Computed values

Compound  System  Theory  Remark  Passivation reaction energy (negative if exothermic) exchanging atoms with black P and Si (Fermi level at mid-gap of Si0.5Ge0.5) [eV]
Si dangling bond (backed by two Si and one Ge) with P in place of the Si near the interface of SiO2 on Si0.5Ge0.5(001) strained to Si  in the Si$_{0.5}$Ge$_{0.5}$, 0.8 Å away from interface 2  r2SCAN  one site in one model; not checked against measurements  -1.25